DFT results

r²SCAN+rVV10 predicts that one Kr atom in non-crystalline GeSe2 (remark: not checked against measurements; a learned potential made the glass; in some cells counted from a lower form of the glass, or one of the path's saddles is unconfirmed, so the barrier may be too low) has a barrier to diffusion (highest point of the easiest path through the glass, relative to the lowest site, median over 5 cells) of 1.09 eV and a barrier to diffusion with zero-point energy (highest point of the easiest path through the glass, relative to the lowest site, median over 5 cells) of 1.09 eV.
GGA-PBEsol predicts that grain-boundary diffusion of N in the fcc Cu Σ5 (001) twist boundary (remark: the same calculation in r2SCAN missed its lab check) has a segregation energy from its most stable site in bulk Cu (negative if bound) of -0.67 eV.
HISS predicts that substitutional Mg on an Ga site near the amorphous HfO2/amorphous InGa3Zn2O8 interface (interface 2, depth 0.5 Å into a-InGa3Zn2O8, 4 oxygen neighbors) (remark: one site in one model; involves a charge at which the stack's own anions bond to each other; the same calculation in HSE06 missed its lab check) has an effective correlation energy U (charge 0) of -1.04 eV.
optB86b-vdW on r²SCAN geometries predicts that Y_Al in CuAl2 (I4/mcm) (chemical potentials bounded by the elemental phases or spontaneous vacancy formation, competing compounds not considered) (remark: not checked against measurements) has a solution energy (Cu-rich, Y from bulk Y) of -0.93 eV and a solution energy (Al-rich, Y from bulk Y) of -0.69 eV.
HSE06 hybrid DFT gives the F_i–S_O center in monoclinic HfO2 (P21/c) (charge 0, spin 1/2, on the O site with 3 Hf at a mean 2.08 Å, about C1 symmetry, nucleus: O with 4 Hf at 2.16 to 2.31 Å, 2.94 Å from the atom with the most spin) (remark: this charge is never the stable one) an isotropic ¹⁷O hyperfine coupling a of -9.99 MHz, an axial ¹⁷O hyperfine coupling b (A∥ = a + 2b) of -3.05 MHz, a net spin on the atom (in its Voronoi cell) of 0.021 electrons, a net s spin on the atom (in its PAW sphere) of 0.001 electrons and a net p spin on the atom (in its PAW sphere) of 0.014 electrons.
r²SCAN+rVV10 + transition-state theory with a kT/h prefactor gives dangling bond on a silicon atom with two Si and one O nearest neighbors, in the vicinity of the HfO2/Si(001) interface (0.4 Å into the Si from interface 1, the upper (001) face of Si against HfO2, total charge 0, reaction: Si-H + NH3 → Si-NH2 + H2) (remark: one path at one site in one model; the products have a lower arrangement; not checked against measurements) a log10 of the zero-point-corrected reverse rate per second (at 125 °C) of -7.8 and a log10 of the zero-point-corrected reverse rate per second (at 400 °C) of 0.9.
RPBE predicts that an In dangling bond (backed by two As and two O) near the Al2O3/In-terminated InAs(001) interface (1.0 Å into the InAs from interface 1, the upper cation-terminated (001) face of InAs against Al2O3, total charge 0, reaction: In-H → bare In + H in a nearby bond) (remark: one path at one site in one model; the bonds that change differ from those named; HSE06 and r2SCAN have different tops; a lower spin state wasn't relaxed; not checked against measurements) has a forward barrier of 1.27 eV and a reverse barrier of 1.32 eV.
r2SCAN meta-GGA gives the H_i–Zr_La center in hexagonal La2O3 (P-3m1) (charge 0, C1 but nearly Cs symmetry, atom: the defect's H, with 6 La and 6 O as neighbours) (remark: the structure may be metastable in r2SCAN) an on-site force constant (stiffest axis, with all other atoms held) of 4.15 eV/Å², an on-site force constant (middle axis, with all other atoms held) of 3.05 eV/Å², an on-site force constant (softest axis, with all other atoms held) of 2.28 eV/Å² and a harmonic zero-point energy with H less that with D of 49 meV.